Calculated properties

According to PET-OMat-S+D3(BJ) (machine-learned potential), a sheet of Sn2SSe3 (Pc) (1 layer) has a heat of formation of -0.3 eV atom⁻¹.

At the r²SCAN level, the (10-10) facet of NiAs-type chromium monotelluride (P63/mmc, No. 194) (thickness t = 10.5 Å) (remark: doubtful: it includes the strain energy of another functional's geometry) shows a surface formation energy of 0.4 J m-2.

At the PET-OMAD-S+D3(BJ) (machine-learned potential) level, In3SSe2 (Cm, No. 8) shows a heat of formation of -0.5 eV atom⁻¹.

According to MACE-MPA-0 (machine-learned potential), a neutral Zn vacancy (site 4 of 5) in Mg3S4Se4Zn5 (Pm, No. 6) (32-atom host supercell, chemical potentials taken from the elemental phases) has an E_form of 3.1 eV.

According to PBE, the (11-20) facet of CdPbSeTe (R3m, No. 160) (thickness t = 6.5 Å) has an average nearest-neighbor distance ⟨dNN⟩ of 2.781 angstrom, a distance between the top and bottom atomic planes of the slab of 5.299 angstrom and a minimum nearest-neighbour distance of 2.648 angstrom.

According to PW91, the (101) facet of D0c AlPt3 (thickness t = 8.9 Å) has a DOS within ~0.2 eV of EF of 0.864 states/eV per atom.

According to PBEsol, C5TaZr4 (I4/mmm, No. 139) has a lowest zone-center optical phonon frequency (negative if imaginary) of 111.0 cm-1.

According to EAM (force field), the (110) surface of Cu (Fm-3m) (6.3 Å film) has a surface formation energy of 1.5 J m-2. Experiment gives Cu (fcc, Fm-3m) a mean surface energy of 1.7 J/m².